compound	system	functional	remark	d(C–H) [Å]	d(C–Si) [Å]	height relative to the topmost heavy atom of the surface before adsorption [Å]
α-cristobalite SiO2(101) with 4.9 single silanols per nm²	C atom (in C5H13OSi; bonded to 3 H and Si; one of 2 alike) of the adsorbed product of the step O-SiMe2(NMe2)* + iPrOH → O-SiMe2(OiPr)* + HNMe2 (earlier: SiMe2(NMe2)2 binds at O-H and loses NMe2 as HNMe2), coverage 0.61 per nm²	r2SCAN+rVV10	the product may have lower forms	1.09	1.85	2.4